Calculated properties

Formula	Case	Theory	Remark	Result
decomposition of surface-bound SiN(CH3)2 to surface-bound N(CH3)2 and silicon adatom on Mo(110)	-	RPBE//rev-vdW-DF2	-	forward barrier Ea,fwd, referenced to the adsorbed reactant 0.99 eV
gaseous Ir(cod)Cp	10 Pa in 100 Pa of N2, cod: 1,5-cyclooctadiene	unimolecular rate theory on r2SCAN-D4//PBE0-D3(BJ)	the same calculation in ωB97M-V missed its lab check on main-group rates; faster routes may be missing	lg(k_upper / s⁻¹) at 100 °C, one-step unimolecular decomposition, sum over channels -32.9; lg(k_upper / s⁻¹) at 200 °C, one-step unimolecular decomposition, sum over channels -22.3; lg(k_upper / s⁻¹) at 300 °C, one-step unimolecular decomposition, sum over channels -15.3; lg(k_upper / s⁻¹) at 400 °C, one-step unimolecular decomposition, sum over channels -10.4; lower bound on the temperature at which the total one-step unimolecular decomposition rate reaches 0.01 s⁻¹ 685 °C
O_i in a-In-Ga-O (In:Ga = 2:1)	at a site where it rests at charge 0 as a peroxide ion, with O bonded to Ga at 1.86 Å, In at 2.17 Å, and O bonded to In at 2.22 Å, In at 2.52 Å	HSE06 (relaxed in HSE06)	a learned potential made the glass; not checked against measurements, and a related check on crystals missed; one site in one model; includes a lasting rearrangement of the glass	(0/−2) transition level above the valence band 1.39 eV
hydrogen-covered germanium (001)-2×1 surface with its in-plane lattice parameter changed by −3.0%	reaction H* + H* → H2(g) (recombinative desorption) at neighbouring atoms of two dimers in one row (Ge-H and Ge-H), 2.41 nm² cell	r2SCAN+rVV10	not checked against measurements	reaction energy with products at infinite separation 1.65 eV; ΔE_rxn (adsorbed products, before desorption) 1.64 eV; energy required to desorb the gaseous product 0.01 eV
Pca2₁ HfO2 with 12.5% In on cation sites, compensated by vacancies on 3.12% of O sites	stress-free, one quasi-random Hf28In4O62 cell, uniform polarization reversal with the polar and spacer layers swapping roles	r2SCAN meta-GGA	the same calculation in r2SCAN+rVV10 missed its lab check; real films switch at far lower fields	homogeneous-switching coercive field from the path's steepest slope, forward 12.3 MV/cm; Ec,int from the path's maximum slope, backward direction 14.8 MV/cm
an isolated pair of neutral He and Lu atoms	lowest electronic state found, head-on collision, by centre-of-mass energy	scalar-relativistic Hartree-Fock	not checked against measurements	turning-point distance for a collision energy of 1000 eV 0.2936 Å; turning-point distance for a collision energy of 3000 eV 0.181 Å
α-cristobalite SiO2(101) with 4.9 single silanols per nm²	Cl atom (in CHCl2HfO2; bonded to Hf; one of 2 alike) of the adsorbed product of the step O-HfCl3* + HCOOH → O-HfCl2(O2CH)* + HCl (earlier: HfCl4 binds at O-H and loses Cl as HCl), coverage 0.61 per nm²	r2SCAN+rVV10	the product may have lower forms	d(Cl–Hf) 2.33 Å; perpendicular height above the outermost heavy atom of the adsorbate-free substrate 2.8 Å
polar o-HfO2 with 6.25% of the cations replaced by Ti	clamped to the polar phase's (111) plane at 0% biaxial strain, in its own lowest orientation, one quasi-random Hf30Ti2O64 cell	GGA-PBEsol	not checked against measurements	shortest pseudocubic lattice parameter 4.996 Å; intermediate pseudocubic lattice parameter 5.025 Å; largest of the three pseudocubic cell lengths 5.221 Å
organosilicate glass (SiCOH) with one methyl group to three Si (modelled as Si30C10O55H30)	reaction Si-CH3 + H2 → Si-H + CH4 of one molecule with one Si-CH3 bond, at one 1.84 Å bond picked for a low transition state, with the attacked Si bonded to 3 O and 1 C, and the leaving C to 3 H and 1 Si at angles of 109°, 110° and 115° to the bond	PBE0-D3(BJ) on r2SCAN+rVV10 geometries	the glass is a bond-switching model	calculated Eg(Γ) before the molecule arrives 8.08 eV; calculated Γ-point band gap of the supercell in the pre-reaction complex 8.13 eV; calculated supercell bandgap at the Γ point in the transition state 6.53 eV; calculated HOMO–LUMO gap of the product cell at Γ 8.12 eV
the reaction (EtCp)* + O* → cyclo[C(CHCH3)CHCHCHCH]* + OH* on Ru(10-11)	-	RPBE//rev-vdW-DF2	-	Ea relative to separately adsorbed reactants 1.27 eV
m-zirconia	Pd_{Zr}, in its lowest form at each charge	DD-r2SCAN	not checked against measurements	(0/−1) acceptor level above the valence band 2.61 eV; pressure derivative of the (0/-1) level position above the valence-band maximum 33 meV/GPa; rate of change with pressure of EC − ET for the (0/-1) level -31 meV/GPa
Σ5 (310)[001] symmetric tilt GB in CsCl-type RuAl with Si on Ru sites	1.18 solute atoms per nm²	RPBE	not checked against measurements	minimum E_seg with respect to an equivalent bulk RuAl site (negative if bound) -1.63 eV
non-crystalline InGaZnO4	Zn atom (bonded to 5 O; to 4 O without the defect; 3.41 Å from the defect) at an O vacancy (charge +2; the missing O was bonded to 2 In and 2 Zn; nearest metals Zn at 2.2 Å, In at 2.3 Å, In at 2.4 Å, Zn at 2.5 Å and Zn at 3.4 Å)	r2SCAN meta-GGA	not checked against measurements; a learned potential made the glass; without the cell's charged background, about 0.2 eV higher per unit of positive charge; with the core hole its sign may differ	ΔEB(Zn 1s, initial state) with respect to the pristine-film Zn average -0.03 eV; initial-state Zn 1s core-level shift (CLS) from the same atom's binding energy in the pristine structure 0.25 eV
B2 MgAg	-	r2SCAN with spin–orbit coupling + Boltzmann transport	the same calculation in r2SCAN missed its lab check	carrier mean free path of the electrons at 295 K, as the ρλ product over the electron-phonon resistivity 24.8 nm; current-weighted electron mean free path at 295 K 26.1 nm
gas-phase ion-pair formation e⁻ + GeCl2(OEt) → GeCl(OEt)⁺ + Cl⁻ + e⁻	-	PBE0-D3(BJ)//ωB97X-D3(BJ)	not checked against measurements	thermodynamic threshold energy at 0 K 7.82 eV
a-HfO2 with an areal fluorine density of 6.7×10¹⁴ cm⁻²	reaction Hf(hfac)2* + 2 F* → Hf vacancy + HfF2(hfac)2(g) at a top Hf atom (originally bonded to 5 F and 1 O), 1.19 nm² cell	ωB97M-V//r2SCAN+rVV10	not checked against measurements; crowded by its periodic images; one patch of a glass that a learned potential made; the surface is metastable, as it has a lower form	desorption energy of the volatile etch product 4.77 eV